HfPdAg (space group I4mm, No. 107) by r2SCAN meta-GGA → abs(C_Q) for Pd 102 MHz, Pd NQR frequency ν_NQR (highest line) 30.6 MHz, electric field gradient (EFG) V_zz at silver nuclei -4.69 ×10²¹ V/m², Ag-site field-gradient asymmetry parameter 0.00
SrAg₂Al₂ (space group I4/mmm, No. 139) by r2SCAN meta-GGA → abs(C_Q) for Al 2.76 MHz, Al NQR frequency ν_NQR (highest line) 0.829 MHz
C₄H₈CuF₂N₂O₂ (space group P2₁/c, No. 14) by r2SCAN+rVV10 → abs(C_Q) for Cu 115 MHz, Cu NQR frequency ν_NQR (highest line) 58.5 MHz, electric field gradient (EFG) V_zz at oxygen nuclei -11.3 ×10²¹ V/m², O-site field-gradient asymmetry parameter 0.68, abs(C_Q) for O 6.98 MHz, O NQR frequency ν_NQR (highest line) 1.95 MHz
C₄H₁₂Cu₂F₄N₂O₄ (space group C2/c, No. 15) by r2SCAN+rVV10 → abs(C_Q) for Cu 106 MHz, Cu NQR frequency ν_NQR (highest line) 52.9 MHz